Simulation summary

When the aqueous cleavage of the Ge-O bond of GeH3-OH by H2O2 (keeping its O-O bond) (3 further explicit waters, etchant at 1 mol/L, associative path) is calculated with DLPNO-CCSD(T)/CBS//B3LYP-D4 plus ωB97M-V/SMD solvation (remark: this method missed its lab check; no saddle was found, so a constrained structure stands in for it), the Gibbs energy of the second transition state relative to the separated reactants (Ge-O breaks, 25 °C) is 33.3 kJ/mol.
We ran ωB97M-V/C-PCM//B3LYP-D4 on aqueous-phase scission of the germanium–silicon bond in Ge(GeH$_{3}$)(SiH$_{3}$)(OH)-SiH$_{3}$ (a molecular model for SiGe) by the OH⁻ ion (3 additional explicit water molecules, 1 M etchant, associative mechanism) (remark: this method missed its lab check; no saddle was found, so a constrained structure stands in for it) and found that its Gibbs energy of the second transition state relative to the separated reactants (Ge-Si breaks, 25 °C) is 73.7 kJ/mol.
We ran ωB97M-V/C-PCM//B3LYP-D4 on the H$_{3}$PO$_{4}$-induced splitting of the Si–N bond in a water-solvated silicon nitride cluster (Si(NH$_{2}$)F$_{2}$-N(SiH$_{3}$)$_{2}$) (3 additional explicit water molecules, 1 M etchant, associative mechanism) (remark: this method missed its lab check; in ωB97M-V/SMD it lies below a neighboring minimum, so is no barrier from that side) and found that its Gibbs energy of the second transition state relative to the separated reactants (2 H transfers, 25 °C) is 24.8 kJ/mol.
We ran ωB97M-V/C-PCM//B3LYP-D4 on the oxidation of the Si–H bond in the SiGe cluster model Si(GeH$_{3}$)(SiH$_{3}$)$_{2}$–H by HO$_{2}$⁻ in water (1 M etchant, +3 explicit H2O, multi-step oxidation) (remark: this method missed its lab check; probably too high, as this functional overestimates saddles with a long O-O bond) and found that its Gibbs energy of the second transition state relative to the separated reactants (H-O forms, Si-H breaks and O-O breaks, 25 °C) is 87.0 kJ/mol.
When aqueous hydrolysis of the silicon–nitrogen bond by H2O in silicon nitride modeled as the Si(NH$_{2}$)$_{2}$(OH)-NHSiH$_{3}$ cluster (microsolvated by 3 additional waters, in pure water, associative channel) is calculated with r2SCAN-D4/SMD//B3LYP-D4 (remark: this method missed its lab check; in ωB97M-V/SMD it lies below a neighboring minimum, so is no barrier from that side), the Gibbs energy of the second transition state relative to the separated reactants (2 H transfers, 25 °C) is 38.6 kJ/mol and the Gibbs energy of the fourth transition state relative to the separated reactants (H transfer, 25 °C) is 9.9 kJ/mol.
When Si-O bond breaking by acid hydrolysis (H$_{3}$O⁺, aqueous) in the SiF$_{3}$-OSi(OSiH$_{3}$)$_{3}$ cluster model of SiO$_{2}$ (3 additional explicit water molecules, 1 M etchant, associative mechanism) is calculated with LC-ωPBE-D3(BJ)/SMD//B3LYP-D4 (remark: this method missed its lab check; in ωB97M-V/SMD it lies below a neighboring minimum, so is no barrier from that side; probably too high, as the hydronium must stay beside the bond), the Gibbs energy of the second transition state relative to the separated reactants (H transfer, 25 °C) is 55.6 kJ/mol.
When the aqueous cleavage of the Si-N bond of Si(NHSiH3)(OSiH3)(OH)-NHSiH3 (a cluster model of silicon oxynitride) by acid hydrolysis with H3O⁺ (3 further explicit waters, etchant at 1 mol/L, associative path) is calculated with LC-ωPBE-D3(BJ)/SMD//B3LYP-D4 (remark: this method missed its lab check; in ωB97M-V/SMD it lies below a neighboring minimum, so is no barrier from that side), the Gibbs energy of the second transition state relative to the separated reactants (H transfer, 25 °C) is 37.2 kJ/mol and the Gibbs energy of the third transition state relative to the separated reactants (H transfer, 25 °C) is 46.1 kJ/mol.
When OH⁻-induced Si–Si cleavage of Si(SiH$_{3}$)$_{2}$F-SiH$_{3}$ in water (cluster model for Si) (3 additional explicit water molecules, 1 M etchant, associative mechanism) is calculated with ωB97M-V/SMD//B3LYP-D4 (remark: this method missed its lab check; no saddle was found, so a constrained structure stands in for it), the Gibbs energy of the second transition state relative to the separated reactants (Si-Si breaks, 25 °C) is 11.7 kJ/mol.
We ran ωB97M-V/C-PCM//B3LYP-D4 on the aqueous cleavage of the Si-Si bond of SiH2-SiH2 in the ring SiH2(SiH2)4 (a cluster model of amorphous silicon) by F⁻ (3 additional explicit water molecules, 1 M etchant, associative mechanism) (remark: this method missed its lab check; no saddle was found, so a constrained structure stands in for it; in ωB97M-V/SMD it lies below a neighboring minimum, so is no barrier from that side) and found that its Gibbs energy of the second transition state relative to the separated reactants (Si-Si breaks, 25 °C) is 64.8 kJ/mol and its Gibbs energy of the third transition state relative to the separated reactants (Si-O forms, 25 °C) is 64.0 kJ/mol.
When H$_{3}$PO$_{4}$-mediated Si–O bond cleavage of Si(OH)F$_{2}$-OH in water (3 additional explicit water molecules, 1 M etchant, associative mechanism) is calculated with ωB97M-V/C-PCM//B3LYP-D4 (remark: this method missed its lab check; in ωB97M-V/SMD it lies below a neighboring minimum, so is no barrier from that side), the Gibbs energy of the second transition state relative to the separated reactants (H transfer, 25 °C) is 20.6 kJ/mol.
We ran r2SCAN-D4/SMD//B3LYP-D4 on the aqueous cleavage of the Si-Ge bond of Si(SiH3)2(OH)-GeH3 (a cluster model of SiGe) by F⁻ (3 further explicit waters, etchant at 1 mol/L, associative path) (remark: this method missed its lab check; no saddle was found, so a constrained structure stands in for it) and found that its Gibbs energy of the second transition state relative to the separated reactants (Si-Ge breaks, 25 °C) is 62.0 kJ/mol.
When the aqueous cleavage of the Si-N bond of SiF3-NHSiH3 (a cluster model of silicon nitride) by water (helped by NH4⁺) (3 further explicit waters, etchant at 1 mol/L, associative path) is calculated with LC-ωPBE-D3(BJ)/SMD//B3LYP-D4 (remark: this method missed its lab check; in ωB97M-V/SMD it lies below a neighboring minimum, so is no barrier from that side), the Gibbs energy of the second transition state relative to the separated reactants (H transfer, 25 °C) is 21.6 kJ/mol and the Gibbs energy of the third transition state relative to the separated reactants (H transfer, 25 °C) is 16.6 kJ/mol.
We ran r2SCAN-D4/SMD//B3LYP-D4 on the aqueous cleavage of the Si-N bond of Si(NH2)3-NHSi(NH2)3 (a cluster model of silicon nitride) by HF2⁻ (3 further explicit waters, etchant at 1 mol/L, associative path) (remark: this method missed its lab check; in ωB97M-V/SMD it lies below a neighboring minimum, so is no barrier from that side) and found that its Gibbs energy of the second transition state relative to the separated reactants (H transfer, 25 °C) is 5.7 kJ/mol.
When the cleavage by aqueous HF$_{2}$⁻ of the P–O bond in the PSG cluster model PO(OH)$_{2}$-OPO(OH)$_{2}$ (3 additional explicit water molecules, 1 M etchant, associative mechanism) is calculated with ωB97M-V/SMD//B3LYP-D4 (remark: this method missed its lab check; in ωB97M-V/SMD it lies below a neighboring minimum, so is no barrier from that side), the Gibbs energy of the second transition state relative to the separated reactants (H transfer, 25 °C) is 8.2 kJ/mol.
We ran DLPNO-CCSD(T)/CBS//B3LYP-D4 plus ωB97M-V/SMD solvation on the aqueous cleavage of the Si-N bond of SiCl(OH)2-NHSiH3 (a cluster model of nitride with leftover Cl) by water (microsolvated by 3 additional waters, in pure water, associative channel) (remark: this method missed its lab check; in ωB97M-V/SMD it lies below a neighboring minimum, so is no barrier from that side) and found that its Gibbs energy of the second transition state relative to the separated reactants (H transfer, 25 °C) is 58.7 kJ/mol and its Gibbs energy of the third transition state relative to the separated reactants (H transfer, 25 °C) is 63.2 kJ/mol.
When the aqueous cleavage of the Si-O bond of Si-OH at a corner of the cage Si4O6, whose other corners bear H (a cluster model of SiO2) by HF with H3O⁺ (3 further explicit waters, etchant at 1 mol/L, its parts already together, associative path) is calculated with PBE0-D3(BJ)/SMD//B3LYP-D4 (remark: this method missed its lab check; in ωB97M-V/SMD it lies below a neighboring minimum, so is no barrier from that side), the Gibbs energy of the second transition state relative to the separated reactants (H transfer, 25 °C) is 36.6 kJ/mol.